DFT results

CaMg4Sn2 in P42/mnm | DFT-r2SCAN | N(EF) with SOC: 0.36 per eV per atom
Cs₂SrGeBr₆ in Fm3̄m, no. 225 | r2SCAN+rVV10 | CBM effective mass: 0.49 m0